amorphous form of AlOF, reaction Al* + 3 F* + 2 H(Me2amd)(g) → Al vacancy + AlF(Me2amd)2(g) + 2 HF(g) (Me2amd = N,N'-dimethylacetamidinate) at a top Al atom (originally bonded to 4 F and 2 O), rebuilt surface, 1.39 nm² simulation cell by ωB97M-V//r²SCAN+rVV10 (remark: r2SCAN+rVV10 missed its lab check on which materials etch; one site of one small amorphous model) → energy of the overall reaction per atom removed 5.61 eV